## thermal ALD of Al3Sc on Al/Sc-terminated Al3Sc(111) from Sc(Me-amd)Cp2, then Al(N(CH3)2)3, then H2, doses: 10 Pa for 2 s then 100 Pa for 10 s then 100 Pa for 10 s, with 5 s purges, Me-amd: N,N'-dimethylacetamidinate
a mean-field microkinetic model on rev-vdW-DF2 (worse than guessing on published processes) results
remark: this model missed its lab check; the model has no sink for the precursor's carbon, so any that stays limits growth; saturation is unsure, as dense layers rebuild the surface; no growth of Al3Sc, with solid ScN favoured; that may be false, as this functional puts deposition too far uphill
net Al growth per cycle (100 °C): 0.00 atoms/nm²
net Sc growth per cycle (100 °C): 0.00 atoms/nm²

## thermal ALD of NiAl on Al/Ni-terminated NiAl(110) from NiCp(NO), then AlCl3, then H2, doses: 10 Pa for 2 s then 100 Pa for 10 s then 100 Pa for 10 s, with 5 s purges
a mean-field microkinetic model on optB88-vdW//rev-vdW-DF2 (worse than guessing on published processes) results
remark: this model missed its lab check; the model has no sink for the precursor's carbon, so any that stays limits growth; saturation is unsure, as dense layers rebuild the surface; no growth of NiAl, with solid AlN favoured; that may be false, as this functional puts deposition too far uphill; not yet steady
net Al growth per cycle (300 °C): 0.026 atoms/nm²
net Ni growth per cycle (300 °C): 0.034 atoms/nm²

## thermal ALD of RuAl on Al-terminated RuAl(100) from [RuCl2(CO)3]2, then Al(CH3CH(CH2)CH3)3, doses: 10 Pa for 2 s then 100 Pa for 10 s, with 5 s purges
a mean-field microkinetic model on r2SCAN+rVV10//rev-vdW-DF2 (worse than guessing on published processes) results
remark: this model missed its lab check; growth from the precursor alone may be false; the model has no sink for the precursor's carbon, so any that stays limits growth; no growth of RuAl, with solid C favoured; that may be false, as this functional puts deposition too far uphill; the co-reactant alone keeps depositing its own metal
net Al growth per cycle (400 °C): 0.00 atoms/nm²
net Ru growth per cycle (400 °C): 0.00 atoms/nm²

## thermal RhAl ALD (starting surface: Al/Rh-terminated RhAl(110), precursor order: RhCl₃, AlH₃(N(CH₃)₃)), doses: 10 Pa for 2 s then 100 Pa for 10 s, with 5 s purges
a mean-field microkinetic model on optB88-vdW//rev-vdW-DF2 (worse than guessing on published processes) results
remark: this model missed its lab check; growth from the precursor alone may be false; saturation is unsure, as dense layers rebuild the surface; the cycles deposit an excess of the co-reactant's metal, off the film's composition, with solid C favoured; the co-reactant alone keeps depositing its own metal
net Al growth per cycle (200 °C): 52000 atoms/nm²
net Rh growth per cycle (200 °C): 3.0 atoms/nm²

## thermal ALD of CoAl on Al/Co-terminated CoAl(110) from Co(EtCp)2, then AlH(CH3)2, doses: 10 Pa for 2 s then 100 Pa for 10 s, with 5 s purges
a mean-field microkinetic model on RPBE//rev-vdW-DF2 (worse than guessing on published processes) results
remark: this model missed its lab check; the model has no sink for the precursor's carbon, so any that stays limits growth; no growth of CoAl, with solid C favoured; that may be false, as this functional puts deposition too far uphill; not yet steady
net Al growth per cycle (300 °C): 0.14 atoms/nm²
net Co growth per cycle (300 °C): 0.00 atoms/nm²

## thermal ALD of IrAl on Al/Ir-terminated IrAl(110) from Ir(CH2CHCH2)3, then AlI3, then H2, doses: 10 Pa for 2 s then 100 Pa for 10 s then 100 Pa for 10 s, with 5 s purges
a mean-field microkinetic model on RPBE//rev-vdW-DF2 (worse than guessing on published processes) results
remark: this model missed its lab check; the model has no sink for the precursor's carbon, so any that stays limits growth; no growth of IrAl; that may be false, as this functional puts deposition too far uphill
net Al growth per cycle (100 °C): 0.00 atoms/nm²
net Ir growth per cycle (100 °C): 0.00 atoms/nm²
net Al growth per cycle (200 °C): 0.00 atoms/nm²
net Ir growth per cycle (200 °C): 0.00 atoms/nm²
net Al growth per cycle (300 °C): 0.00 atoms/nm²
net Ir growth per cycle (300 °C): 0.00 atoms/nm²

## thermal TiAl ALD on TiAl(110) (γ phase, Al-terminated) with the pulse sequence Ti(CH$_{3}$CH(CH$_{3}$)O)4 → Al(CH$_{3}$)$_{2}$Cl → H$_{2}$, doses: 10 Pa for 2 s then 100 Pa for 10 s then 100 Pa for 10 s, with 5 s purges
a mean-field microkinetic model on rev-vdW-DF2 (worse than guessing on published processes) results
remark: this model missed its lab check; the model has no sink for the precursor's carbon, so any that stays limits growth; some by-products' volatility is assumed; saturation is unsure, as dense layers rebuild the surface; no growth of TiAl, with solid C favoured; that may be false, as this functional puts deposition too far uphill; the co-reactant alone keeps depositing its own metal; not yet steady
net Al growth per cycle (300 °C): 0.66 atoms/nm²
net Ti growth per cycle (300 °C): 0.00 atoms/nm²

## Al$_{3}$Ta-on-Al$_{3}$Ta(110) thermal ALD (Al-terminated starting surface, TaI$_{5}$ pulse, then Al(CH$_{3}$)$_{3}$ pulse, then H$_{2}$ pulse), doses: 10 Pa for 2 s then 100 Pa for 10 s then 100 Pa for 10 s, with 5 s purges
a mean-field microkinetic model on rev-vdW-DF2 (worse than guessing on published processes) results
remark: this model missed its lab check; growth from the precursor alone may be false; saturation is unsure, as dense layers rebuild the surface; no growth of Al3Ta; that may be false, as this functional puts deposition too far uphill; not yet steady
net Al growth per cycle (100 °C): -0.045 atoms/nm²
net Ta growth per cycle (100 °C): 0.027 atoms/nm²

## thermal ALD of CuAl2 on Al-terminated θ-CuAl2(001) from Cu(P(CH3)3)Cp, then Al(CH3CH(CH2)CH3)3, doses: 10 Pa for 2 s then 100 Pa for 10 s, with 5 s purges
a mean-field microkinetic model on r2SCAN+rVV10//rev-vdW-DF2 (worse than guessing on published processes) results
remark: this model missed its lab check; the precursor already loosens a ligand as it lands; the model has no sink for the precursor's carbon, so any that stays limits growth; saturation is unsure, as dense layers rebuild the surface; growth, off the film's composition, with solid C favoured; the co-reactant alone keeps depositing its own metal
net Al growth per cycle (200 °C): 0.99 atoms/nm²
net Cu growth per cycle (200 °C): 1.5 atoms/nm²

## thermal ALD of Al3Ti on Al-terminated Al3Ti(110) from TiBr4, then AlCl3, then H2, doses: 10 Pa for 2 s then 100 Pa for 10 s then 100 Pa for 10 s, with 5 s purges
a mean-field microkinetic model on r2SCAN+rVV10//rev-vdW-DF2 (worse than guessing on published processes) results
remark: this model missed its lab check; saturation is unsure, as dense layers rebuild the surface; no growth of Al3Ti; that may be false, as this functional puts deposition too far uphill; not yet steady
net Al growth per cycle (100 °C): 0.00 atoms/nm²
net Ti growth per cycle (100 °C): 0.00 atoms/nm²